crystal  space group  theory  remark  result
KInBr3  R-3  r²SCAN  -  ρ 3.605 g/cm3; nearest-neighbor distance averaged over all atoms 2.878 Å; lattice parameter along the a axis 8.166 Å; c 18.84 Å; mean distance between the Br site and its first-shell neighbors 2.706 Å
Hf4TiS5Se5  P3m1  r2SCAN+D3(BJ)  -  ρ 6.296 g/cm3; nearest-neighbor distance averaged over all atoms 2.568 Å; lattice parameter along the a axis 3.654 Å; c 30.04 Å; mean Ti-site bond distance (CN = 6) 2.525 Å
Bi2ScSbTe6  Pm  r2SCAN+rVV10  -  ρ 6.720 g/cm3; nearest-neighbor distance averaged over all atoms 2.969 Å; lattice parameter along the a axis 7.479 Å; unit-cell edge length b 4.282 Å; c 10.72 Å; angle between the a and c axes of the conventional cell 103.6 deg
Ga3Se3S  R-3m  r²SCAN  doubtful: two programs disagree under PBEsol  ρ 5.237 g/cm3
PtAl3  P6_3/mmc  r²SCAN  -  ρ 7.284 g/cm3; nearest-neighbor distance averaged over all atoms 2.509 Å; lattice parameter along the a axis 4.367 Å; c 7.619 Å; mean Pt-site bond distance (CN = 11) 2.692 Å
Al4PAsBiSb  Pm  r²SCAN  -  ρ 4.357 g/cm3; nearest-neighbor distance averaged over all atoms 2.494 Å; lattice parameter along the a axis 7.234 Å; unit-cell edge length b 4.181 Å; c 13.93 Å; angle between the a and c axes of the conventional cell 100.0 deg
BaTa3O8  P2_1/m  PBEsol  -  ρ 7.428 g/cm3; nearest-neighbor distance averaged over all atoms 1.921 Å; lattice parameter along the a axis 8.036 Å; unit-cell edge length b 5.866 Å; c 8.208 Å; angle between the a and c axes of the conventional cell 111.0 deg
Na2SrCdSb2  P-4m2  HSE06  -  ρ 4.138 g/cm3; nearest-neighbor distance averaged over all atoms 3.131 Å; lattice parameter along the a axis 4.963 Å; c 7.975 Å; mean Na-site bond distance (CN = 9) 3.683 Å
Ti3CoIr2Si3  P3m1  r²SCAN  -  ρ 7.721 g/cm3; nearest-neighbor distance averaged over all atoms 2.449 Å; lattice parameter along the a axis 4.077 Å; c 10.03 Å; mean distance between the Ir site and its first-shell neighbors 2.485 Å
Sr2SnTe3  P-3m1  r²SCAN  -  ρ 5.172 g/cm3; nearest-neighbor distance averaged over all atoms 3.291 Å; lattice parameter along the a axis 4.673 Å; c 11.49 Å; mean Sr-site bond distance (CN = 6) 3.339 Å
Nb2WTe6  C2/m  r2SCAN+D3(BJ)  -  ρ 7.880 g/cm3; nearest-neighbor distance averaged over all atoms 2.723 Å; lattice parameter along the a axis 17.54 Å; unit-cell edge length b 3.634 Å; c 8.083 Å; angle between the a and c axes of the conventional cell 111.7 deg
Ru2Ni  Pnma  r²SCAN  -  ρ 11.41 g/cm3; nearest-neighbor distance averaged over all atoms 2.580 Å; lattice parameter along the a axis 5.228 Å; unit-cell edge length b 3.682 Å; c 7.884 Å; mean Ru-site bond distance (CN = 12) 2.614 Å